crystal	case	functional	remark	result
methylated amorphous SiO2 (a model of SiOCH), with 2.8 Si-CH3 and 1.4 OH per nm²	trichloro(cyclopentadienyl)hafnium adsorbed, 1.45 nm² cell	transition-state theory on rev-vdW-DF2//r²SCAN+rVV10	not checked against measurements; one patch of a glass that a learned potential made; the slab may have a lower form	log10 of the molecular desorption rate constant in s⁻¹ at 150 °C 12.6
β-Si3N4(0001) with 6.0 OH and 6.0 NH per nm², carrying the product of Mo(CO)6 → Mo(CO)5* + CO	H2 adsorbed, 1.50 nm² cell	transition-state theory on HSE06-D3(BJ)//r²SCAN+rVV10	not checked against measurements; the slab has a lower form	log10 of the molecular desorption rate constant in s⁻¹ at 350 °C 13.0; log10 of the molecular desorption rate constant in s⁻¹ at 450 °C 13.0
amorphous Al2O3 with 7.2 OH per nm²	bis(tert-butylimido)bis(dimethylamido)molybdenum adsorbed on a full inhibitor layer of ethanol (bound by EtOH + OH* → C2H5O* + H2O; 5.4 per nm²), 1.11 nm² cell	transition-state theory on rev-vdW-DF2//r²SCAN+rVV10	not checked against measurements; crowded by its periodic images; one patch of a glass that a learned potential made; the slab has a lower form; with estimated vibrations	log10 of the molecular desorption rate constant in s⁻¹ at 150 °C 11.8
clean W(110)	tetrakis(dimethylamido)hafnium adsorbed on a full inhibitor layer of 1-hexyne (bound by BuCCH → C6H9* + ½ H2; 5.4 per nm²), less one molecule per cell,, 1.48 nm² cell	transition-state theory on optB88-vdW//r²SCAN+rVV10	not checked against measurements; with estimated vibrations	log10 of the molecular desorption rate constant in s⁻¹ at 150 °C 11.4; log10 of the molecular desorption rate constant in s⁻¹ at 250 °C 12.9
bare Ru(0001)	inhibitor layer of pyridine (bound by pyridine → pyridine*), 1.57 nm² cell, 0.6 molecules per nm²	transition-state theory on r²SCAN+rVV10	this method missed its lab check on layers' densities and losses	log10 of the molecular desorption rate constant in s⁻¹ at 150 °C -15.9; log10 of the molecular desorption rate constant in s⁻¹ at 250 °C -9.4; log10 of the molecular desorption rate constant in s⁻¹ at 350 °C -5.1; log10 of the molecular desorption rate constant in s⁻¹ at 450 °C -1.9
clean Cu(111)	tetrakis(dimethylamido)hafnium adsorbed on a full inhibitor layer of HCOOH (bound by HCOOH → CHO2* + ½ H2; 6.7 per nm²), 1.48 nm² cell	transition-state theory on optB88-vdW//r²SCAN+rVV10	not checked against measurements; with estimated vibrations	log10 of the molecular desorption rate constant in s⁻¹ at 150 °C 9.9; log10 of the molecular desorption rate constant in s⁻¹ at 250 °C 12.3
Si(100)-(2×1), with one H on each dimer atom	tricarbonyl(2,3-dimethylbutadiene)ruthenium adsorbed, 1.18 nm² cell	transition-state theory on r²SCAN+rVV10	not checked against measurements	log10 of the molecular desorption rate constant in s⁻¹ at 150 °C 12.5
clean (100) surface of TiN	MoO2Cl2 adsorbed on a full inhibitor layer of butylphosphonic acid (bound by BuPO3H2 → PC4H10O3* + ½ H2; 5.6 per nm²), 1.78 nm² cell	transition-state theory on r²SCAN+rVV10	not checked against measurements; with estimated vibrations	log10 of the molecular desorption rate constant in s⁻¹ at 250 °C 12.8